[DFT-LDA] CuAu-ordered GaAlAs2 in P-4m2, +1.5% uniaxial strain along [100]: hole effective mass (harmonic mean over directions) = 0.153 m0, strain-induced change in total energy = 1.744 meV per atom, uniaxial stress (+ tensile, − compressive) = 1.665 GPa